Computed values

[HISS] H interstitial defect in the vicinity of the orthorhombic HfO₂(100)/a-SiO₂ interface, z = 0.8 Å into a-SiO₂ (z = 0 at interface 2), nearest bonded atoms 1 O at q = +1 and 2 Hf at q = -1 (remark: one site in one model; one charge is only metastable; the H stays a proton, with its electrons on the stack's own atoms; the same calculation in HSE06 missed its lab check): trap level Et(+1/0) referenced to EV of orthorhombic HfO₂ = 7.04 eV